Crystal	Space group	System	Theory	Result
rutile tantalum(IV) oxide	-	(001) biaxial strain, ε = +1%	r2SCAN	electronic DOS in a window of about ±0.2 eV centered on the Fermi energy 0.340 states/eV per atom; E_strained − E_unstrained 3.646 meV atom⁻¹; avg. in-plane stress (+ = tension) 5.354 GPa
W3Ta2CN4	P-6m2, hexagonal	-	PBE	electronic DOS in a window of about ±0.2 eV centered on the Fermi energy 0.398 states/eV per atom